DFT results

At the HSE06 level, interstitial hydrogen in amorphous indium magnesium oxide (In:Mg = 5:1) (E_F = E_CBM, μ = ½E(H2)) (remark: a learned potential made the glass; not checked against measurements) shows a standard deviation over sites of the formation energy (charge +1) of 0.21 eV and a standard deviation over sites of the formation energy (charge -1, counting only the hydride at -1) of 0.31 eV.
At the HSE06 level, interstitial Cl in a non-crystalline In-Ga-Zn mixed oxide (In:Ga:Zn = 1:1:2 by moles of metal) (E_F = E_CBM, μ = ½E(Cl2)) (remark: a learned potential made the glass; not checked against measurements) shows a standard deviation over sites of the formation energy (charge -1) of 0.38 eV.
At the HSE06 (relaxed in HSE06) level, interstitial H in a non-crystalline In-Si-Zn mixed oxide (In:Si:Zn = 3:1:2 by moles of metal) (E_F = E_CBM, μ = ½E(H2)) (remark: a learned potential made the glass; not checked against measurements) shows a standard deviation over sites of the formation energy (charge +1) of 0.29 eV and a standard deviation over sites of the formation energy (charge -1, counting only the hydride at -1) of 0.41 eV.
According to r²SCAN, interstitial chlorine in amorphous gallium zinc oxide (Ga:Zn = 1:1) (E_F = E_CBM, μ = ½E(Cl2)) (remark: a learned potential made the glass; not checked against measurements) has a standard deviation over sites of the formation energy (charge -1) of 0.48 eV.
According to HSE06, oxygen vacancy in amorphous indium–tungsten oxide (In:W atomic ratio 14:1) (E_F = E_CBM, μ = ½E(O2)) (remark: a learned potential made the glass; not checked against measurements; single trapped electrons weren't searched, and may be lower in hybrids; some of its traps are shallow in r2SCAN, and may ionise in a larger cell; at some sites another trap is over 1 eV lower) has a standard deviation over sites of the formation energy (charge 0) of 0.82 eV.
According to DD-PBE0, interstitial H in amorphous In-Sn oxide (In:Sn = 9:1) (Fermi level at the conduction band minimum, against ½H2) (remark: a learned potential made the glass; not checked against measurements) has a standard deviation over sites of the formation energy (charge +1) of 0.16 eV and a standard deviation over sites of the formation energy (charge -1, counting only the hydride at -1) of 0.28 eV.
According to r²SCAN, oxygen vacancy in amorphous In–Sn–Zn–O (In:Sn:Zn = 1:1:1) (E_F = E_CBM, μ = ½E(O2)) (remark: a learned potential made the glass; not checked against measurements) has a standard deviation over sites of the formation energy (charge +2) of 0.79 eV.
At the r²SCAN level, an O vacancy holding one H in amorphous SnO2 (Fermi level at the conduction band minimum, against ½O2 and ½H2) (remark: a learned potential made the glass; not checked against measurements; some of its traps are shallow in r2SCAN, and may ionise in a larger cell; at some sites another trap is over 1 eV lower) shows a standard deviation over sites of the formation energy (charge -1) of 0.86 eV.